HSEsol run on Ce2Pd2Pb intermetallic (No. 127), (100)-oriented surface, 11.7 Å thick film finished: workfunction = 2.82 eV
HSE03 run on SrRhPF (P4/nmm) finished: DOS near E_F (about ±0.4 eV) = 0.382 states/eV per atom
r²SCAN run on Au3Cu2Zn3 intermetallic (No. 189), (10-10)-oriented surface, 12.1 Å thick film finished: DOS near E_F (about ±0.2 eV) = 0.305 states/eV per atom
r²SCAN run on Ca2Zn4Al3Sn (C222) finished: transverse elastic wave velocity in the polycrystal = 3.264 km s⁻¹, Debye temperature from elastic constants = 397.2 K
PBEsol run on strontium niobium aluminum oxide Sr3NbAl2O9 (No. 164), neutral Nb_{Al}, 45 atoms per supercell finished: DOS near E_F (about ±0.4 eV) = 0.244 states/eV per atom
r²SCAN+D3(BJ)-ATM run on ordered K0.2Na0.8I(100) (No. 71), 4.6 Å thick film finished: calculated band-gap energy = 4.18 eV
optB86b-vdW+SOC run on CmAs(001) (No. 225), 5.8 Å thick film finished: DOS near E_F (about ±0.2 eV) = 0.228 states/eV per atom, maximum local spin moment = 6.460 μB, maximum absolute local orbital moment = 0.119 μB
LDA+U+SOC run on cupric oxide (CuO) (No. 131), Ge_{Cu}, sublattice concentration 1/16 finished: DOS near E_F (about ±0.4 eV) = 0.514 states/eV per atom
vdW-DF-cx run on rubidium sodium iridium bromide Rb2NaIrBr6 (No. 164), (10-10)-oriented surface, 19.1 Å thick film (remark: doubtful: it includes the strain energy of another functional's geometry) finished: surface energy σ = 0.17 J m-2
SCAN+rVV10 run on Yb2RuH6 (Fm-3m), neutral Yb vacancy, 36-atom cell, from the pure elements (remark: doubtful: it includes the strain energy of another functional's geometry) finished: defect formation enthalpy ΔH_f = 7.78 eV
HSE06 run on Zr2Ti2CuAg intermetallic (No. 99) finished: DOS near E_F (about ±0.4 eV) = 0.556 states/eV per atom, G_H = 46.91 GPa, modulus of elasticity (Hill average) = 123.9 GPa, energy of mixing ΔE_mix (reference states: ZrTiAg and ZrTiCu, both in space group P4/nmm) = 6.396 meV/atom, Voigt-Reuss-Hill Poisson ratio ν_VRH = 0.320, longitudinal acoustic velocity (polycrystalline average) = 5.112 km s⁻¹
PET-OMAD-S (machine-learned potential) run on lanthanum platinum silicide La2PtSi (No. 11) finished: G_H = 16.03 GPa, modulus of elasticity (Hill average) = 44.93 GPa, Γ-point frequency of the computational cell's topmost phonon branch = 288.2 cm⁻¹, Voigt-Reuss-Hill Poisson ratio ν_VRH = 0.401, longitudinal acoustic velocity (polycrystalline average) = 3.416 km s⁻¹, transverse elastic wave velocity in the polycrystal = 1.389 km s⁻¹